Calculated properties

formula & symmetry & functional & result \\
\hline
In2AlGaP3As & Pmm2 & DFT-PBE & average distance from Ga to its 4 nearest neighbors 2.427 angstrom \\
MgInGaSnN4 & Pm & DFT-PBEsol & average distance from Ga to its 4 nearest neighbors 1.978 angstrom; average distance from In to its 4 nearest neighbors 2.156 angstrom \\
monoclinic Ga$_{4}$Al$_{2}$P$_{2}$As$_{3}$Sb & Cm & DFT-r2SCAN & average distance from Ga to its 4 nearest neighbors 2.456 angstrom; average distance from Al to its 4 nearest neighbors 2.471 angstrom \\